DFT results

Calculations on the (11-20) surface of ScInN2 in R-3m (4.9 Å film) with DFT (r2SCAN) yield a surface energy of 2.48 J/m2.

With DFT (PBEsol), we obtain for the (100) face of MoNi4W in #12 (film thickness 7.6 Å) a mean distance to the nearest neighbour of 2.502 Å, a distance between the film's outermost nuclei of 6.232 Å and a shortest distance between two atoms of 2.493 Å.

With DFT (PBE), we obtain for a (010) slab of AsCr (~7 Å thick, outermost As replaced by Sb) a net moment of 1.41 μB/atom.

With PET-OMat-S (machine-learned potential), we obtain for a substitutional Si impurity at the As site (SiAs) (site 3 of 3) in Al2AsSb in #1 (1/6 substitution) a substitution energy of 1.46 eV.

With MACE-MPA-0 (machine-learned potential), we obtain for Fe2Ni9Pt in #123 an energy of formation of -0.08 eV/atom.

Calculations on a sheet of SiMoN2H4 in Amm2 (2 layers) with DFT (LDA) yield an ionization energy of 6.36 eV.

Calculations on Cu4In3Sn in #25 with DFT (PBE) yield a computed band gap of 0.00 eV.

Calculations on the (11-20) face of AlGaN2 in #156 (film thickness 9.5 Å) with HSE06@PBE yield an electron affinity of 3.23 eV.

Calculations on a neutral Hf vacancy in monoclinic HfO2 in P21/c (24-atom cell, Hf-rich) with PET-OMat-S+D3(BJ) (machine-learned potential) yield a defect formation energy of 16.71 eV.

As measured, bulk InN (wurtzite, P63mc) has a band gap of 0.7 eV (298 K, approximate). Calculations on the (11-20) surface of wurtzite InN in P63mc (8.8 Å film) with hybrid DFT (HSE06) yield a computed band gap of 1.17 eV.

Calculations on a substitutional Cl impurity at the S site (ClS) (site 1 of 4) in 8H-SZn (1/24 substitution) with SevenNet-0 (machine-learned potential) yield a substitution energy of 0.17 eV.

Calculations on a substitutional Mn impurity at the Zn site (MnZn) (site 2 of 2) in CdMgO6Zn4 in #25 (1/8 substitution) with DFT (PBEsol) yield a net spin moment of the cell of 4.94 μB and a largest spin moment on one atom of 4.196 μB.